Simulation summary

formula & case & method & remark & infrared intensity I$_{⊥}$ (per cell, field perpendicular to the surface plane) [km/mol] \\
\hline
α-cristobalite SiO$_{2}$(101) surface with 4.9 single silanol groups per nm² & band of the umbrella of CH3 bonded to Si (3 modes per cell) at the reacting site before the step O-SiMe3* + ZrCp(NMe2)3 → O-Zr(C5H5)(NMe2)2* + SiMe3(NMe2) (earlier: SiMe3(NMe2) binds at O-H and loses NMe2 as HNMe2), 1.6 nm² per periodic cell & PBEsol & not checked against measurements & 21 \\